r²SCAN+rVV10 run on CuAu-type NbIr(101)/B1 MgO(100) interface finished: shortest film–substrate distance = 2.20 angstrom, dipole-induced potential shift at the interface = 2.08 eV
r²SCAN+rVV10 with HSE06 band edges run on cubic HoTl(110) deposited on cubic CaF2(111), fit 4 (remark: this method failed a lab check: a barrier's change between two metals on one substrate; 4f levels left out) finished: electron Schottky barrier = 2.25 eV, hole Schottky barrier = 7.24 eV
DFT-r2SCAN run on Mn2TiNa2As2O2 (space group I4/mmm) finished: formation energy = -1.54 eV/atom
HSE06 with spin–orbit coupling run on In0.625Al0.1875Ga0.1875As/In0.375Al0.625As0.875Sb0.125 heterostructure (substrate: InP(001)) finished: conduction band offset ΔE_c (positive if lower in the first layer) = 0.520 eV, valence band offset ΔE_v (positive if lower in the second layer) = 0.0202 eV, theoretical band gap E_g of the first layer = 0.856 eV, theoretical band gap E_g of the second layer = 1.40 eV
DFT-r2SCAN run on CoTa5Si2 (space group I4/mcm) finished: maximum local moment m_max = 1.59 Bohr magnetons, saturation magnetisation μ_0M_s = 0.00 T, spin polarization ratio at the Fermi energy (absolute value) = 0.00 %, energy advantage of parallel spin alignment over the best alternative arrangement = -9 meV per magnetic atom
DFT-PBEsol run on In2Rh2RuHf (space group P4mm) finished: theoretical density = 12.09 g cm⁻³, signed distance to the hull of all other phases (positive above) = 34 meV per atom, N(E_F) = 0.48 per eV per atom
DFT-r2SCAN run on V5Ti3C3 (space group P4/mmm) finished: theoretical density = 5.47 g cm⁻³, signed distance to the hull of all other phases (positive above) = 21 meV per atom, cohesive energy per atom = 6.03 eV/atom, N(E_F) = 0.48 per eV per atom
HSE06 with spin–orbit coupling run on In0.3125Ga0.6875As0.75Sb0.25/In0.125Al0.875As0.625Sb0.375 heterostructure (substrate: InP(001)) finished: conduction band offset ΔE_c (positive if lower in the first layer) = 0.791 eV, valence band offset ΔE_v (positive if lower in the second layer) = 0.302 eV, theoretical band gap E_g of the first layer = 0.495 eV, theoretical band gap E_g of the second layer = 1.59 eV